First-principles data

We ran rev-vdW-DF2 on the TS for inward diffusion of F at Si-terminated IrSi(011) (axes b < a < c, the most weakly bound atom of an adsorbed layer of 5.1 F atoms/nm² (4 per cell), with the others left on the surface, between its most stable site up to 2.15 Å deep and that 2.15 to 4.3 Å deep) (remark: a whole plane shifted sideways, so it may depend on the slab's size) and found that its F height above the topmost atoms of the clean surface is -2.69 Å, its nearest F–Si separation is 1.68 Å, its distance between F and its nearest F neighbour in the adsorbed layer is 5.25 Å and its Bader charge on F is -0.86 e.
We ran r²SCAN+rVV10//rev-vdW-DF2 on the loss of one H atom from adsorbed CH$_{3}$OH to the Mo(110) surface, leaving CH$_{2}$OH* and H*, at a chlorine precoverage of 8.9 atoms per nm² (1.12 nm² cell) (remark: the same calculation in rev-vdW-DF2 missed its lab check on clean surfaces' barriers; the layer rearranges into a higher form than its reference, and a lower one may exist; it binds differently on the clean surface) and found that its coverage-induced shift of the transition-state energy from its clean-surface value, both relative to the gas phase is 1.43 eV.